Simulation summary

Cu2 Hf1 O4 (space group P2/c, No. 13) by r2SCAN -> largest site-resolved magnetic moment 0.69 μB, saturation magnetization 0.00 T, energy gain of the FM state over the most stable alternative spin configuration -5 meV per magnetic atom
ordered Ba$_{0.875}$Sr$_{0.125}$TiO$_3$ (space group I4mm, No. 107) by HSE06 -> enthalpy of formation -3.2 eV/atom
Ni3 Sc3 Y2 (space group P4mm, No. 99) by r2SCAN -> net magnetic moment μ 0.0 μ_B/atom
Ti2Co2NiCuInGa (space group Pmm2) by r2SCAN -> average volume per atom 13 Å3/atom
Nd2 Pb1 Pd1 (space group I4/mmm, No. 139) by r2SCAN -> average volume per atom 27 Å3/atom
Li1 Mo1 O2 (space group Fd$\bar{3}$m, No. 227) by r2SCAN+U -> enthalpy of formation -2.1 eV/atom
C1 Sn5 (space group Pm, No. 6) by r2SCAN -> average volume per atom 32 Å3/atom
Br6 Cl1 Cs1 Mo2 (space group I4$_1$/amd, No. 141) by r2SCAN+U -> bulk elastic modulus 19 GPa
Hg2 Ni2 O7 (space group Fd$\bar{3}$m, No. 227), double counting: following, bands: pbesol, kelvin: 600 by PBEsol+DMFT at 600 K -> relative DMFT spectral weight of the magnetic ions at the poorer gap edge (taken as 0 for no gap or a gap set by a wide band) 0.00 %
Ta6ReAu (space group Pm-3), (201) surface by r2SCAN -> γ$_{surf}$ 3.0 J m⁻²
As8 I2 Mg1 O24 Sr4 (space group P$\bar{3}$, No. 147) by r2SCAN+rVV10 -> enthalpy of formation -2.0 eV/atom
Li1 Sb1 Se2 (space group C2/c, No. 15) by r2SCAN+rVV10 -> average volume per atom 24 Å3/atom
Be1 Mg1 Se2 (space group Pmn2$_1$, No. 31) by r2SCAN+rVV10 -> mass per unit volume 4.22 g/cm³, energy relative to the most stable decomposition products 42 meV/atom, cohesive energy 3.94 eV/atom
Ba3 N4 Sn3 (space group P2$_1$, No. 4) by r2SCAN -> largest site-resolved magnetic moment 0.24 μB, saturation magnetization 0.00 T, modulus of the electron spin polarization P(E$_F$) 0.00 %, energy gain of the FM state over the most stable alternative spin configuration -22 meV per magnetic atom
Ga1 P3 Y2 (space group R3m, No. 160) by r2SCAN+rVV10 -> calculated VBM–CBM gap 0.2 eV
Fe8 Ga1 Ge2 (space group Immm, No. 71) by r2SCAN -> enthalpy of formation 0.0 eV/atom